Cs4TeSeS4 (space group Cm) / PBEsol / calculated smallest valence-to-conduction band gap at the same k-point 1.091 eV
Y2RuPtZn (space group Imm2, #44) / HSE06 (remark: without LO-TO splitting) / highest optical phonon frequency at Γ 225 cm-1
PbCd2Se3 (space group Imm2, #44) / MS1 / electron band mass 0.38 m_e
Rb4HCl2Br (space group P2/m, #10), under uniaxial strain of +0.5% in the [100] direction / PET-OMAD-S (machine-learned potential) / atomic volume 34.9 Å^3/atom
SrAl2Zn2Ga2 (space group R-3m, #166), lattice fixed to that of SrMg2Zn2Ga2 / r2SCAN / mean nearest-neighbour distance 2.744 Å / average Al-site bond length (10 nearest neighbors) 2.815 Å
MnOsAl (space group P4/nmm) / HSE06 / average DOS within approximately ±0.2 eV of the Fermi level 0.410 states/eV per atom
HfV2MoO6 (space group R3, #146) / PBEsol (remark: doubtful) / total magnetic moment per atom 0.20 μ_B/atom
La2SeSHF (space group P-6m2, #187), superlattice with a 2 + 2 repeat / PBEsol / incompressibility 87 GPa
Ti3Zr (space group Pmm2, #25) / HSE06 / calculated electronic band gap 0.00 eV [observed: Ti0.75Zr0.25 (alloy, α (hcp), P63/mmc): band gap = 0 eV (a metal, no gap)]
NbReMo2Se8 (space group Pmm2) / r²SCAN+rVV10 / distance from niobium to the furthest atom in its first coordination sphere 2.568 Å
Ca2TiO4 (space group I4/mmm) / PBEsol+U / atomic volume 12.5 Å^3/atom
PtGe2 (space group Fm-3m) / PBEsol (remark: doubtful: two programs disagree under PBEsol) / e-ph coupling constant 0.705